r2SCAN+rVV10 run on clean Si(111)-(2×2) adatom–rest-atom surface, C atom (bonded to 3 H and C) of intact adsorbed acetic acid, adsorbed at a surface density of 0.65 × 10¹⁴ per cm² (remark: the real surface's full reconstruction is left out; at best metastable, as a reacted form is lower; a bond of the surface opens) finished: shortest C–H bond length = 1.09 Å, distance from C to its farthest bonded H neighbor = 1.10 Å, C–C bond length = 1.51 Å, height above the topmost non-hydrogen atom of the adsorbate-free surface = 1.7 Å
r2SCAN+rVV10 run on clean Ge(100)-p(2×2) with buckled dimers, C atom (in C6H18N3Sn; bonded to 3 H and N; one of 6 alike) of the adsorbed product of the step Sn(NMe2)4 → Sn(NMe2)3* + NMe2*, adsorbed at a surface density of 0.78 × 10¹⁴ per cm² (remark: the product may have lower forms) finished: shortest C–H bond length = 1.09 Å, distance from C to its farthest bonded H neighbor = 1.10 Å, r(C-N) = 1.48 Å, height above the topmost non-hydrogen atom of the adsorbate-free surface = 2.4 Å
r2SCAN+rVV10 run on bare Rh(111) surface, C atom (bonded to 3 H and Si; one of 3 alike) of intact adsorbed SiMe3(OH), adsorbed at a surface density of 1.01 × 10¹⁴ per cm² finished: shortest C–H bond length = 1.09 Å, distance from C to its farthest bonded H neighbor = 1.10 Å, r(C-Si) = 1.85 Å, height above the topmost non-hydrogen atom of the adsorbate-free surface = 3.4 Å
r2SCAN+rVV10 run on hydroxylated monoclinic HfO2(001) surface (7.6 bridging OH/nm²), C atom (in C11H24N3Zr; bonded to 3 H, N and Zr) of reacted ZrCp(NMe2)3 (turned into C11H24N3Zr (with H from the slab, on Hf and O)), adsorbed at a surface density of 0.95 × 10¹⁴ per cm² (remark: other products may be lower) finished: shortest C–H bond length = 1.09 Å, distance from C to its farthest bonded H neighbor = 1.11 Å, r(C-N) = 1.47 Å, r(C-Zr) = 2.63 Å, height above the topmost non-hydrogen atom of the adsorbate-free surface = 1.5 Å
r2SCAN+rVV10 run on pristine GaAs (110) facet, C atom (bonded to 3 H and C; 2.9 Å above the adsorbate-free surface's top heavy atom; one of 2 alike) of intact adsorbed AlEt3, adsorbed at a surface density of 0.74 × 10¹⁴ per cm² (remark: partly dissociated, with a bond stretched by over 18%) finished: shortest C–H bond length = 1.09 Å, distance from C to its farthest bonded H neighbor = 1.10 Å, C–C bond length = 1.53 Å
r2SCAN+rVV10 run on bare Mo(110) surface, C atom (bonded to 3 H and C; one of 3 alike) of intact adsorbed tBuOH, adsorbed at a surface density of 0.89 × 10¹⁴ per cm² finished: shortest C–H bond length = 1.09 Å, distance from C to its farthest bonded H neighbor = 1.10 Å, C–C bond length = 1.51 Å, height above the topmost non-hydrogen atom of the adsorbate-free surface = 3.0 Å
r2SCAN+rVV10 run on bare β-Si3N4(0001), C atom (bonded to 3 H and N; C-N 1.49 Å; one of 6 alike) of intact adsorbed Ti(NMe2)4, coverage 0.67 per nm² (remark: the surface is metastable, as it has a lower form; at best metastable, as a reacted form is lower) finished: shortest C–H bond length = 1.09 Å, distance from C to its farthest bonded H neighbor = 1.10 Å, height above the topmost non-hydrogen atom of the adsorbate-free surface = 1.9 Å
r2SCAN+rVV10 run on a-Al2O3 (7.2 OH/nm²), C atom (bonded to 2 H and 2 C; C-C 1.53 to 1.54 Å) of intact adsorbed BuPO3H2, adsorbed at a surface density of 0.45 × 10¹⁴ per cm² (remark: one small patch, and a learned potential made the glass; the surface is metastable, as it has a lower form) finished: shortest C–H bond length = 1.09 Å, distance from C to its farthest bonded H neighbor = 1.10 Å, height above the topmost non-hydrogen atom of the adsorbate-free surface = 1.8 Å
r2SCAN+rVV10 run on bare Cu(100) surface, C atom (in C6H18N3Ti; bonded to 3 H and N; one of 6 alike) of the adsorbed product of the step Ti(NMe2)4 → Ti(NMe2)3* + NMe2*, adsorbed at a surface density of 0.99 × 10¹⁴ per cm² (remark: the product may have lower forms) finished: shortest C–H bond length = 1.09 Å, distance from C to its farthest bonded H neighbor = 1.10 Å, r(C-N) = 1.45 Å, height above the topmost non-hydrogen atom of the adsorbate-free surface = 4.5 Å
r2SCAN+rVV10 run on bare Ta(110), C atom (in C5H12AlO; bonded to 3 H and C, and to Ta of the surface) of reacted AlMe2(OiPr) (split into C5H12AlO (on Ta) and H (on Ta)), coverage 0.81 per nm² (remark: other products may be lower) finished: shortest C–H bond length = 1.09 Å, distance from C to its farthest bonded H neighbor = 1.11 Å, C–C bond length = 1.50 Å, length of the C-Ta bond to the substrate = 2.76 Å, height above the topmost non-hydrogen atom of the adsorbate-free surface = 2.8 Å
r2SCAN+rVV10 run on bare Ru(0001) surface, C atom (bonded to 3 H and C) of intact adsorbed HNEtMe, adsorbed at a surface density of 0.99 × 10¹⁴ per cm² finished: shortest C–H bond length = 1.09 Å, distance from C to its farthest bonded H neighbor = 1.11 Å, C–C bond length = 1.51 Å, height above the topmost non-hydrogen atom of the adsorbate-free surface = 3.2 Å
r2SCAN+rVV10 run on amorphous SiO2 with 4.1 F per nm², C atom (bonded to 2 H and 2 C; C-C 1.52 Å) of intact adsorbed BuPO3H2, coverage 0.69 per nm² (remark: one small patch, and a learned potential made the glass; the surface is metastable, as it has a lower form) finished: shortest C–H bond length = 1.09 Å, distance from C to its farthest bonded H neighbor = 1.10 Å, height above the topmost non-hydrogen atom of the adsorbate-free surface = 1.0 Å
r2SCAN+rVV10 run on bare θ-TaN(0001), ending in Ta, C atom (in C2H5; bonded to 2 H and C, and to 3 Ta of the surface) of reacted EtSH (split into C2H5 (on Ta), S (on Ta) and H (on Ta)), adsorbed at a surface density of 1.12 × 10¹⁴ per cm² (remark: the surface is metastable, as it has a lower form; other products may be lower) finished: shortest C–H bond length = 1.13 Å, distance from C to its farthest bonded H neighbor = 1.16 Å, C–C bond length = 1.53 Å, closest C–Ta contact distance to the surface = 2.33 Å, d_max(C–Ta) to the surface = 2.42 Å, height above the topmost non-hydrogen atom of the adsorbate-free surface = 1.7 Å
r2SCAN+rVV10 run on F/AlN(0001) at θ = 0.75 F per surface Al, C atom (bonded to 3 H and C) of intact adsorbed acetic acid, adsorbed at a surface density of 1.00 × 10¹⁴ per cm² (remark: the slab has an unscreened polarization field; a bond of the surface opens) finished: shortest C–H bond length = 1.09 Å, distance from C to its farthest bonded H neighbor = 1.10 Å, C–C bond length = 1.47 Å, height above the topmost non-hydrogen atom of the adsorbate-free surface = 2.0 Å